formula; space group; method; remark; ΔH_mix relative to Nb2V3Al (R-3m) and Ta2V3Al (R-3m) [meV atom⁻¹]
TaNbV3Al; R3m; optB88-vdW; doubtful: it includes the strain energy of another functional's geometry; 1.200